{"formula": "ordered Ga0.2Al0.8As", "sg": "Imm2", "xc": "r²SCAN+D3(BJ)", "remark": "doubtful: it includes the strain energy of another functional's geometry", "energy of formation [eV/atom]": -0.57}
{"formula": "PtOTe", "sg": "P3m1", "xc": "LAK", "remark": "doubtful: it includes the strain energy of another functional's geometry", "energy of formation [eV/atom]": -0.35}